Computed values

LAK on r2SCAN geometries run on amorphous oxide of In and Zn in the atomic ratio 5:1, In atom (bonded to 5 O at 2.02 to 2.36 Å), non-defective cell, melt-quench realization 4 (remark: such values missed their lab check, which had only other elements; a learned potential made the glass; the sign means little, as η is near 1) finished: ¹¹⁵In nuclear quadrupole coupling constant (C_Q) = 323 MHz
r2SCAN with semicore states run on amorphous oxide of In and Ga in the atomic ratio 2:1, In atom (bonded to 6 O at 2.06 to 2.30 Å), non-defective cell, melt-quench realization 3 (remark: such values missed their lab check, which had only other elements; a learned potential made the glass) finished: ¹¹⁵In nuclear quadrupole coupling constant (C_Q) = -90 MHz
r2SCAN run on amorphous oxide of In and Zn in the atomic ratio 2:1, In atom (bonded to 5 O; 3.81 Å from the defect) at an O vacancy (charge 0; the missing O was bonded to 3 In and 1 Zn; nearest metals In at 1.7 Å, In at 2.2 Å, Zn at 2.3 Å, In at 2.7 Å and Zn at 3.4 Å) (remark: such values missed their lab check, which had only other elements; a learned potential made the glass; it may ionize in a larger cell) finished: ¹¹⁵In nuclear quadrupole coupling constant (C_Q) = -137 MHz, quadrupolar asymmetry parameter η_Q = 0.80